First-principles data

| crystal | system | theory | remark | result |
|---|---|---|---|---|
| nonpolar o-phase (Pbcn) ZrO2 (011) film with 7 layers of metal ions and vacuum on both sides | indexed on a 5.0 × 5.6 × 5.2 Å cell, bare | one-shot HSE06 on r²SCAN+rVV10 orbitals and geometries | not checked against measurements; the Pbcn crystal isn't quite a minimum; it may have no barrier to the lower form; only metastable; the k-mesh can miss a band edge | electron affinity (mean of both faces) 1.38 eV |
| nonpolar o-phase (Pbcn) Hf0.5Zr0.5O2 (110) film with 4 layers of metal ions and vacuum on both sides | indexed on a 5.0 × 5.7 × 5.2 Å cell, Hf and Zr in alternate planes, with 2 H2O taken up on each face per 39 Å² cell | r²SCAN+rVV10 | not checked against measurements; sensitive to the arrangement of H; the k-mesh can miss a band edge | electron affinity (from the bulk band edge, mean of both faces) 2.21 eV |
| unsupported (112) nanosheet comprising 8 cationic layers of t-HfO2 (P42/nmc) | indexed on a 3.6 × 3.6 × 5.2 Å cell, at +3% biaxial strain, bare | HSE06 on r²SCAN+rVV10 geometries | not checked against measurements; it may have no barrier to the lower form; only metastable; the k-mesh can miss a band edge | electron affinity (from the bulk band edge, mean of both faces) 0.81 eV |
| a free-standing (0001) film of 4 cation layers cut from hexagonal (P-3m1) La2O3 | indexed on a 3.9 × 3.9 × 6.1 Å cell, at -2% biaxial strain, bare | HSE06 on r²SCAN+rVV10 geometries | not checked against measurements; the k-mesh can miss a band edge | electron affinity (from the bulk band edge, mean of both faces) 1.22 eV |